{"formula": "Rb3Lu2(PO4)3", "sg": "C2/c", "xc": "r2SCAN meta-GGA", "remark": "without LO-TO splitting", "highest Γ-point phonon frequency [cm⁻¹]": 1129}
{"formula": "TmPtOS2Cl", "sg": "P-3m1", "xc": "vdW-DF-cx", "crystallographic density D_x [g/cm^3]": 7.41, "energy relative to competing phases [meV per atom]": 12}
{"formula": "LiMgIn2", "sg": "P4/mmm", "xc": "r2SCAN meta-GGA", "phonon-limited resistivity at 300 K along the most conductive direction (r2SCAN) [μΩ cm]": 6.35, "resistivity ratio of the least conductive to the most conductive direction at the r2SCAN level": 1.19, "phonon-limited resistivity at 77 K from the Ziman formula (r2SCAN) [μΩ cm]": 1.25, "r2SCAN phonon-limited TCR at 300 K [% per K]": 0.354, "Drude mean free time of electrons at 300 K from the r2SCAN functional [fs]": 10.7, "ħω_p (r²SCAN) [eV]": 8.24}
{"formula": "PdCuH", "sg": "P213", "xc": "r2SCAN meta-GGA", "crystallographic density D_x [g/cm^3]": 9.59, "energy relative to competing phases [meV per atom]": 97, "atomisation energy per atom [eV atom⁻¹]": 3.44, "electronic density of states at the Fermi level N(E_F) [per eV per atom]": 0.20}
{"formula": "Y2S3 (yttrium(III) sulfide)", "sg": "R-3c", "case": "spin polarization neglected", "xc": "r²SCAN+rVV10", "crystallographic density D_x [g/cm^3]": 3.62, "atomisation energy per atom [eV atom⁻¹]": 5.98, "measured": "Y2S3 (P21/m): cohesive energy = 5.91 eV per atom (heats of formation); Y2S3 (monoclinic, P21/m): density = 3.87 g/cm³ (theoretical density)"}
{"formula": "KBaSb2O6", "sg": "Fm-3m", "xc": "r2SCAN meta-GGA", "width of the transparency window above the lowest plasmon [eV]": 1.87, "spectral width of the hyperbolic region [eV]": 0.00, "CIELAB chroma": 69, "L* colour parameter": 34, "CIELAB a*": 66, "colour coordinate b*": 22}
{"formula": "Sr3NiGe5", "sg": "P-62m", "xc": "DFT (PBEsol)", "heat of formation [eV atom⁻¹]": -0.57}
{"formula": "Co8S9Cl60", "sg": "C2", "xc": "r2SCAN meta-GGA", "reflectivity at 58.4 nm (TDDFT) [%]": 11.1, "reflectivity at 30.4 nm (TDDFT) [%]": 0.38, "attenuation length at a wavelength of 58.4 nm from time-dependent DFT [nm]": 9.3, "attenuation length at a wavelength of 30.4 nm from time-dependent DFT [nm]": 157.5, "attenuation length at λ = 30.4 nm normalized to its value at λ = 58.4 nm": 17.0}
{"formula": "PbLaO2Cl", "sg": "I4mm", "xc": "r2SCAN meta-GGA", "calculated direct gap E_g^dir [eV]": 3.82}
{"formula": "CoSc(BO3)2", "sg": "R-3", "xc": "HSE06 hybrid DFT", "calculated direct gap E_g^dir [eV]": 4.30}
{"formula": "SrC6H", "sg": "R3m", "xc": "the learned potential PET-MAD, at its own relaxed structure and not DFT's", "MLIP-relaxed volume [Å^3/atom]": 10.52, "E_f (MLIP) [eV atom⁻¹]": -0.184, "energy relative to competing phases (MLIP) [meV per atom]": -16}
{"formula": "RbBiCl2F2", "sg": "Cmcm", "xc": "r²SCAN+rVV10", "remark": "without LO-TO splitting", "highest Γ-point phonon frequency [cm⁻¹]": 430}